Q: What does rev-vdW-DF2 give for the reaction Ru(EtCp)* → Ru* + (EtCp)* on Ru(0001) (remark: DFT didn't follow the whole path)?
A: The r(Ru···C) of the scissile bond in the transition structure is 2.73 Å, the ν‡ (magnitude of the imaginary frequency, fixed slab) is 58 cm^-1, the q_Bader(ads) at the TS is -0.43 e and the ΔE_ZPE‡ for the forward reaction is -0.10 eV.